r²SCAN on HSE06 geometries predicts that the Ca-Ca pair (Ca_Ga–Ca_Ga) in wurtzite gallium mononitride (#186) (charge -1, spin 1/2, about Cs symmetry, nucleus: Ga with 4 N at 1.94 to 1.96 Å, 3.36 Å from the atom with the most spin) has an e²qQ/h for ⁶⁹Ga of 3.96 MHz and a ∫(ρ↑ − ρ↓) dV over the atom's Voronoi cell of -0.002 electrons.
PW6B95-D3(BJ)//ωB97X-D3(BJ) predicts that gas-phase abstraction from SiCl(CH3)3 by SiCl3 to form Si(CH3)3 and SiCl4 (remark: the same calculation in ωB97M-V missed its lab check on activation energies) has a Δ‡H at 298 K (doublet PES, referenced to separated reactants) of 78.6 kJ mol⁻¹.
DD-PBE0 on HSE06 geometries gives the C-Ca pair (C_O–Ca_Ga) in beta-gallia (#12) (charge 0, spin 1/2, on the O site with 3 Ga at a mean 1.91 Å and the Ga site with 6 O at a mean 2.00 Å, about C1 symmetry, nucleus: Ga with 3 O at 1.84 to 1.87 Å and 1 C at 1.95 Å, 1.95 Å from the atom with the most spin) an e²qQ/h for ⁶⁹Ga of -35.7 MHz and a ∫(ρ↑ − ρ↓) dV over the atom's Voronoi cell of 0.013 electrons.
HSE06-D3(BJ) predicts that the band of the Si-O stretch of OH bonded to Si (mixed with the motion of the slab's own bonds; one mode per cell) at the reacting site before the step O-HfCl3* + H2 → O-HfHCl2* + HCl (earlier: HfCl4 binds at O-H and loses Cl as HCl) on hydroxylated α-cristobalite SiO2(101) (single silanols, 4.9 OH/nm²) (A_cell = 1.6 nm²) has an average length of the bonds undergoing the stretching vibration of 1.627 angstrom.
G0W0@ωB97X-D3(BJ)//ωB97X-D3(BJ) predicts that gaseous GaCl(NH2) (name: amidochlorogallium) (remark: not checked against measurements) has an ionisation energy of occupied level 13, counted from the highest, degenerate levels grouped of 26.9 eV and an ionisation energy of occupied level 14, counted from the highest, degenerate levels grouped of 27.4 eV.
RPBE on r²SCAN geometries gives an Ag-for-O substitution (Ag_O) in IrO2 (iridium(IV) oxide) (#136) (remark: not checked against measurements) a dissolution energy of Ag with bulk Ag and O2 as reference states of 6.14 eV.
CCSD(T)//ωB97X-D3(BJ) predicts that the gas-phase oxidative addition MoCl4 + GeH4 → MoH(GeH3)Cl4 (remark: the same calculation in ωB97M-V missed its lab check on activation energies; part of the path wasn't followed, so the barrier may be higher; its basis overbinds saddles with such heavy atoms, so the barrier is probably too low) has a ΔH‡ (298 K, singlet, vs. separated reactants) of 107.4 kJ mol⁻¹.
r²SCAN with HSE06 band edges gives an interstitial Mo atom (Mo_i) in ordered Sc0.125Al0.875N (#8) (ordered alloy, at the chemical-potential limit that minimizes the defect formation energy, μ_Mo = 0 eV referenced to the element) (remark: a lower state may be missing; not converged with the cell's size; not checked against measurements) a formation energy (charge -2, Fermi level at VBM) of 19.19 eV.
RPBE on rescaled r²SCAN geometries gives an unsupported 1.07-nm-thick nanosheet with (111) faces, made of NiAl (nickel monoaluminide) (#221) (13 atomic planes, Al termination on each side, ordered N adsorption on the top surface at 7.1 atoms nm⁻², [10-1] transport at 300 K) (remark: not checked against measurements) a conductivity relative to bulk at the same constant relaxation time of 0.275.
hybrid DFT (HSE06) gives the Si-Si pair (Si_Hf–Si_Hf) in polar orthorhombic hafnium dioxide (#29) (charge -1, spin 1/2, about C1 symmetry, nucleus: O with 1 Si at 1.65 Å and 2 Hf at 2.19 to 2.21 Å, 1.65 Å from the atom with the most spin) (remark: this charge is never the stable one; the electron may be partly the host's own) an integrated p spin density inside the atomic PAW sphere of 0.053 electrons.
PBEsol (partly with r²SCAN force constants) + T-matrix and Boltzmann transport predicts that a Co-for-Si substitution (Co_Si) in zincblende Ge0.5Si0.5 (modeled as ordered, uncharged defect, 1 unpaired e⁻) (remark: the same calculation in r2SCAN missed its lab check; leaves out scattering by the defect's spin or reorientation; rough, as its electronic state depends on the k-points; the real, disordered material conducts heat much less well) has a defect density threshold for 10% suppression of κ_ph at T = 300 K of 8.4e+17 cm^-3 and a defect density threshold for 50% suppression of κ_ph at T = 300 K of 2.2e+19 cm^-3.
BEEF-vdW on rev-vdW-DF2 geometries predicts that an ordered monolayer of the carboxylic acid C11H5F17O2 (R-COOH → RCOO* + ½ H2, R = 1H,1H,2H,2H-perfluorodecyl) on clean rhodium (111) surface (packing density 3.22 molecules/nm², 2 per supercell) (remark: this kind of calculation missed its lab check; such changes were mostly too negative) has a change in work function after coating (Δφ) of 0.66 eV.
hybrid DFT (HSE06) predicts that an N dangling bond plus added H (two Si back-bonds) near the Si3N4/Al0.25Ga0.75N polar-face interfaces (5.3 Å inside a-Si3N4, from interface 1, the metal face (0001) of Al0.25Ga0.75N against Si3N4) (remark: one site in one model; a lower structure may be missing; not checked against measurements) has an energy change upon passivation, with atoms supplied by or released as H2 molecules and the Fermi energy at the center of the Al0.25Ga0.75N bandgap (negative when exothermic) of -2.06 eV.
RPBE ΔSCF on r²SCAN+rVV10 geometries gives an F atom (in F4W; bonded to W) of reacted WF6 (split into F4W (on Ta) and 2 × F (on Ta)) on bare Ta(110) surface (adsorbate coverage of 0.81 per nm²) (remark: its lab check passed, but had no case like this; other products may be lower) a F 1s binding energy (referenced to the Fermi level, calibrated to one measured line) of 684.41 eV.
optB86b-vdW on r²SCAN geometries predicts that Sb on Ta's site in TaB2 (P6/mmm) (remark: not checked against measurements) has a Sb impurity formation energy, referenced to bulk Sb and bulk Ta of 7.19 eV.
r²SCAN+rVV10 gives fluorinated monoclinic ZrO2(001), with 7.5 bridging F per nm², after replacing 3.7 O per nm² by 2 F each (A = 1.07 nm² per surface cell) (remark: from a provisional projection) a mean ICOHP prior to modification of the retained back-bonds to F and O neighbours, for surface Zr later bound to 1 newly introduced F of -3.58 eV and an ICOHP averaged over the intact back bonds from surface Zr carrying 1 added F to its F and O neighbors, after modification of -4.19 eV.